trigonal ZrAuGa intermetallic (P3m1), neutral gallium vacancy defect (VGa), simulation box of 54 atoms by r2SCAN meta-GGA -> electronic DOS in a window of about ±0.4 eV centered on the Fermi energy 0.348 states/eV per atom
scandium cobalt germanide ScCoGe, slab model of the (10-10) surface, approximately 11 Å thick, indexed in the ordered unit cell, with Hf on the outermost Sc sites by DFT (PBEsol) (remark: doubtful) -> largest local magnetic moment (spin contribution) 0.392 μB